Calculated properties

[PET-OMAD-S (machine-learned potential)] Zn4SSe3 in Cm, -0.5% biaxial strain in the (001) plane: volume = 21.4 Å³/atom